gaseous Si(OH)(OtBu)2, name: bis(tert-butoxo)(hydroxo)silicon | binary-encounter-Bethe (BEB) theory on Hartree-Fock orbitals with an ωB97M-V threshold (remark: not checked against measurements) | maximum total electron-impact ionization cross section 27.6 Å² | peak position of the electron-impact ionization cross section 80 eV
O2 on Se's site in free-standing monolayer 2H-MoSe2 | DFT-HSE06 (remark: such values missed their lab check) | transition level ε(0/+1) measured from the VBM -0.22 eV | transition level ε(0/+1) measured down from the CBM 2.20 eV | (+1/0) charge transition level relative to the vacuum level -5.94 eV | transition level ε(−1/0) measured from the VBM 2.01 eV | transition level ε(−1/0) measured down from the CBM -0.04 eV | (0/-1) charge transition level relative to the vacuum level -3.71 eV
a-In–Ga–Zn–O with cation ratio In:Ga:Zn = 2:1:1, metal with a share of the trapped electrons at interstitial H (charge -1; with two electrons trapped on metals) | HSE06 ΔSCF on r2SCAN geometries (remark: not checked against measurements; a learned potential made the glass; without the cell's charged background, about 0.2 eV higher per unit of positive charge; most sites may ionize in a larger cell; some sites aren't minima in HSE06; most sites include a lasting rearrangement of the glass; most sites are probably less stable than at charge +1) | average In 3d binding energy shift for 36 sites occupied by In, with respect to the In average in the defect-free film -0.42 eV | lowest In 3d chemical shift from the mean indium binding energy in the defect-free film (36 sites where the atom is indium) -1.13 eV | highest In 3d core-level shift among 36 In sites, relative to the mean In 3d binding energy of the defect-free film 0.18 eV | mean In 3d core-level binding-energy shift over the 9 sites bonded to 3 O (relative to the In mean in the defect-free film) -0.35 eV | mean In 3d core-level binding-energy shift over the 20 sites bonded to 4 O (relative to the In mean in the defect-free film) -0.41 eV | mean In 3d core-level binding-energy shift over the 7 sites bonded to 5 O (relative to the In mean in the defect-free film) -0.55 eV
Ba-doped, O-deficient tetragonal HfO2 (P42/nmc) with Ba on 6.25% of cation sites and compensating vacancies on 3.12% of O sites, cell and ions relaxed to zero stress, single Hf30Ba2O62 SQS cell | DFT (LDA) (remark: not checked against measurements; the tetragonal cell is distorted, and is tetragonal only on average) | pseudocubic lattice parameter, shortest axis 5.052 angstrom | middle pseudocubic lattice parameter 5.076 angstrom | length of the longest pseudocubic cell edge 5.130 angstrom